[r2SCAN+rVV10] (010) surface of fluorinated β-Ga2O3, 11.6 F atoms/nm², ligand transfer F* + SiH4 → H* + SiH3F, which hands H to a top Ga atom (originally bonded to 3 F and 2 O), in-plane supercell area: 1.37 nm2 (remark: the surface is metastable, as it has a lower form): atomic charge of the reacting Ga atom at the transition state from Bader analysis = 1.90 e, atomic charge of the reacting F atom at the transition state from Bader analysis = -0.82 e, atomic charge of the reacting Si atom at the transition state from Bader analysis = 2.85 e, atomic charge of the reacting H atom at the transition state from Bader analysis = -0.50 e